Calculated properties

ordered Sr₀.₅Ca₀.₅O₂ (space group C2, No. 5), (10-2)-oriented surface, terminated by O over O and SrCa
functional: r2SCAN
vertical relaxation of surface oxygen (negative towards the centre of the slab): -0.15 Å

MgCd4S5 (space group R3m), S vacancy, site 3a at 0 0 0.15
functional: HSE06
(+2/0) CTL above the VBM: 1.28 eV
(+2/0) CTL below the CBM: 1.10 eV

C₁₈H₃₂CdN₆O₈ (space group C2, No. 5), O-site vacancy, 4c (0.04, 0.62, 0.17)
functional: r2SCAN+rVV10 with HSE06 band edges
(+2/+1) CTL above the VBM: 0.39 eV
(+2/+1) CTL below the CBM: 5.89 eV
(+1/0) CTL above the VBM: 1.94 eV
(+1/0) CTL below the CBM: 4.34 eV
(0/-1) CTL above the VBM: 5.58 eV
(0/-1) CTL below the CBM: 0.70 eV

MoMg₃N₄ (space group Pmn2₁, No. 31), (110)-oriented surface, terminated by Mg over N and Mg
functional: r2SCAN
surface energy per unit area: 1.28 J/m²

theta-Al₂O₃, Al-site Si paired with Al-site Ga
functional: HSE06
metastable (+1/0) CTL above the VBM: 6.00 eV
metastable (+1/0) CTL below the CBM: 0.57 eV
metastable (0/-1) CTL above the VBM: 5.57 eV
metastable (0/-1) CTL below the CBM: 1.00 eV

TaZnO₃F (space group P-1, No. 2), O-site Cl, site multiplicity 2, Wyckoff letter i, coordinates 0.21, 0.38, 0.9
functional: r2SCAN with HSE06 band edges
ZPL (h⁺ capture at q = 0): 4.87 eV
structural relaxation energy after a defect of charge 0 captures a hole: 0.77 eV
average phonon energy ⟨ħω⟩ for hole trapping at a defect of charge 0: 80 meV
lower bound to the Huang-Rhys S factor for hole capture at a centre in charge state 0: 9.6
classical barrier ΔE_b for non-radiative hole capture in the 0 charge state: 5.46 eV
emission peak energy for radiative hole capture in charge state 0: 4.10 eV

NiFeP₂O₈ (space group R3, No. 146)
functional: r2SCAN+U
net spin moment: 0.00 μB per atom

Mg₂BO₃F (space group Pnma, No. 62), B-site Be, under the most favorable growth conditions for the defect
functional: r2SCAN with HSE06 band edges
formation energy E_f of the defect with charge 0 for a Fermi level at the top of the valence band: 2.19 eV
formation energy E_f of the defect with charge -1 for a Fermi level at the top of the valence band: 4.05 eV

Sc₅YN₆ (space group C2/m, No. 12), Sc-site Zr, 4h site at (0, 0.17, 0.5), under the most favorable growth conditions for the defect
functional: r2SCAN with HSE06 band edges
remark: further charges may be stable; Its formation energy is below zero at every Fermi level, so either the crystal takes up this defect in bulk, or a competing phase that would limit it isn't listed
formation energy for E_F in the middle of the band gap: -0.90 eV

(O2)PdF5 (space group P1), (01-1) surface, ending in F over F, Pd (out of O2Pd) and F
functional: r2SCAN+rVV10
remark: The work function lies outside the usual range, so it may be wrong
work function φ: 9.76 eV

Cd2BeO3 (space group Cmc21), V on Cd's site, in the growth that favours it most
functional: r2SCAN with HSE06 band edges
remark: further charges may be stable
formation energy E_f of the defect with charge +3 for a Fermi level at the top of the valence band: -5.20 eV
formation energy E_f of the defect with charge +2 for a Fermi level at the top of the valence band: -4.00 eV

HfTl₂Se₃ (space group P2₁/m, No. 11), Tl on the Se site, atomic position 2e: 0.45, 0.25, 0.29
functional: r2SCAN+rVV10 with HSE06 band edges
remark: further charges may be stable
luminescence band width at room temperature for capture of an electron by the defect with charge +2: 0.27 eV

BiInTe (space group Pnma), (101) surface, ending in Te over InTe, from the bulk band edges
functional: HSE06
ionization potential (IP): 5.32 eV

Ni₂DyB₂ (space group C2/c, No. 15), (101)-oriented surface, terminated by NiB over Dy
functional: r2SCAN
mean of the two principal surface stresses (tension positive): 1.7 N/m

CsTa3O6(SeO3)2 (space group P-3m1), (0001) surface, ending in half a plane of Cs over 3 O
functional: r2SCAN
computed surface gap: 3.16 eV

Hf3ZrO8 (space group P-1), interstitial H, in the growth that favours it most
functional: r2SCAN with HSE06 band edges
formation energy for E_F in the middle of the band gap: 1.00 eV

ordered Mg₀.₂Zn₀.₈S (space group P3m1, No. 156), S-site vacancy, position 1a, x/a = 0, y/b = 0, z/c = 0.13
functional: r2SCAN with HSE06 band edges
number of unpaired electrons per defect of charge +2: 0.00
number of unpaired electrons per defect of charge 0: 0.00
number of unpaired electrons per defect of charge -1: 1
number of unpaired electrons per defect of charge -2: 0.00

Sn₂MgO₅ (space group Cmcm, No. 63), O interstitial
functional: r2SCAN with HSE06 band edges
number of unpaired electrons per defect of charge +2: 0.00
number of unpaired electrons per defect of charge +1: 1
number of unpaired electrons per defect of charge 0: 0.00
number of unpaired electrons per defect of charge -2: 0.00

BaSi₇N₁₀ (space group Pc, No. 7), Si interstitial
functional: DD-RSH-CAM
(-2/-4) CTL above the VBM: 4.92 eV
(-2/-4) CTL below the CBM: 1.39 eV

SrCa19 (space group P4/mmm), (100) surface, ending in 10 Ca over SrCa9
functional: r2SCAN
work function φ: 2.77 eV

antifluorite PdK₂Cl₆, neutral Cl-site vacancy, Cl-rich chemical potentials
functional: r2SCAN
energy of formation with atoms fixed at their unrelaxed positions: 1.40 eV
variation of the total magnetic moment: 1 Bohr magnetons

SnMgCu₂Te₄ (space group I-42m, No. 121), Te-site F, under the most favorable growth conditions for the defect
functional: r2SCAN+rVV10 with HSE06 band edges
remark: further charges may be stable
formation energy E_f of the defect with charge +1 for a Fermi level at the top of the valence band: 2.09 eV
formation energy E_f of the defect with charge 0 for a Fermi level at the top of the valence band: 2.51 eV
formation energy E_f of the defect with charge -1 for a Fermi level at the top of the valence band: 2.78 eV

MgP₂O₆ (space group C2/c, No. 15), (100)-oriented surface, terminated by 2 O over P and O
functional: r2SCAN
surface energy per unit area: 1.09 J/m²

SrSn₀.₈₇₅Hf₀.₁₂₅O₃ (space group I4/mcm, No. 140), statistically disordered mixed crystal
functional: HSE06
remark: The cell didn't keep the structure that is given, since the atoms of one kind of site moved 0.32 Å together, so its values are those of a distorted form
computed band-gap energy: 3.89 eV